gas-phase TS for protolytic formation of Sn(CH₃O)₄ from Sn(CH₃O)₃(CH₃) and CH₃OH with release of CH₄, singlet PES
functional: ωB97X-D3(BJ)
length of the breaking Sn–C bond: 2.36 Å
order of the breaking tin-carbon bond from Mayer analysis: 0.68
length of the breaking H–O bond: 1.23 Å
order of the breaking hydrogen-oxygen bond from Mayer analysis: 0.40
length of the forming Sn–O bond: 2.11 Å
Mayer bond order between the bond-forming Sn and O atoms: 0.51

transition state for the gas-phase ligand-exchange reaction SnH(CH₃)₃ + AlH₃ → SnH₂(CH₃)₂ + AlH₂(CH₃), singlet PES
functional: ωB97X-D3(BJ)
length of the breaking Sn–C bond: 2.53 Å
order of the breaking tin-carbon bond from Mayer analysis: 0.43
length of the breaking Al–H bond: 1.66 Å
order of the breaking aluminum-hydrogen bond from Mayer analysis: 0.57
length of the forming Sn–H bond: 2.02 Å
Mayer bond order between the bond-forming Sn and H atoms: 0.32